PtSn3S7Te [R3m, no. 160] was studied in MACE-MPA-0 (machine-learned potential), where its minimum optical phonon frequency ω_min at the Γ point (imaginary modes negative) equals 57.45 1/cm. Within MACE-MPA-0 (machine-learned potential), FeNbTi3 [C2/m, no. 12] is found to have a minimum optical phonon frequency ω_min at the Γ point (imaginary modes negative) of 81.33 1/cm. C4Cl3CoO4Ge [R3, no. 146] (under 1 GPa pressure) was studied in rVV10, where its minimum optical phonon frequency ω_min at the Γ point (imaginary modes negative) equals 68.49 1/cm. Pd3PuC [Pm-3m, no. 221] was studied in DFT (LDA), where its minimum optical phonon frequency ω_min at the Γ point (imaginary modes negative) equals -61.27 1/cm. Sc6Se5 [C2/m, no. 12] was studied in PET-MAD-S 1.6 (machine-learned potential), where its minimum optical phonon frequency ω_min at the Γ point (imaginary modes negative) equals 81.11 1/cm. Within SevenNet-l3i5 (machine-learned potential), RuLiS3 [R-3, no. 148] is found to have a minimum optical phonon frequency ω_min at the Γ point (imaginary modes negative) of 85.28 1/cm. Within PET-OMAD-S (machine-learned potential), ZnBa2P2 [Cmc2_1, no. 36] is found to have a minimum optical phonon frequency ω_min at the Γ point (imaginary modes negative) of 55.16 1/cm. C3S8 [P-1] (at 6 GPa) was studied in r²SCAN+D3(BJ), where its minimum optical phonon frequency ω_min at the Γ point (imaginary modes negative) equals 60.98 1/cm.